DFT results

Crystal	Symmetry	Method	Result
NaTlZrCl6 (sodium thallium zirconium chloride)	P-31c, no. 163	r²SCAN+rVV10	mean Bader basin volume (Na) 9.1 Å³; mean Bader basin volume (Tl) 32.4 Å³; mean Bader basin volume (Zr) 11.7 Å³; mean Bader basin volume (Cl) 34.3 Å³
C10H12I4N2Pb	P21/c, no. 14	r²SCAN+rVV10	field gradient Vzz (N) 2.04 ×10²¹ V/m²; field gradient's asymmetry (N) 0.23; quadrupole coupling size (N) 1.01 MHz; highest NQR line (N) 0.815 MHz; field gradient Vzz (Pb) -17.2 ×10²¹ V/m²; field gradient's asymmetry (Pb) 0.18
BaLaBi2S6 (barium lanthanum bismuth sulfide)	P21/c, no. 14	DFT-r2SCAN	r2SCAN gap without the coupling 0.93 eV
Na3Ag2HP4O14	P-1, no. 2	DFT-r2SCAN	energy above hull 12 meV/atom; cohesive energy 4.65 eV/atom; density 3.39 g/cm³
CuIr5S8 (copper iridium sulfide)	F-43m, no. 216	DFT-r2SCAN	computed band gap 0.00 eV
La2Si3O9	P63/m, no. 176	DFT-r2SCAN	hydrostatic bulk modulus 59.8 GPa
intermetallic Sc3Zr	P63/mmc, no. 194	DFT-r2SCAN	interband ε2 (3 eV) 12; interband ε2 (5 eV) 4.7
C12H30Cl2N2NiO6	P-1, no. 2	r²SCAN+rVV10	electron density of states mass 14 m_e; effective density of conduction states at 300 K 1.3e+21 per cm³; distance to the next conduction band of its spin 0.21 eV; distance to the conduction bottom of the other spin 2.00 eV; hole mass 17 m_e; hole density of states mass 7.8 m_e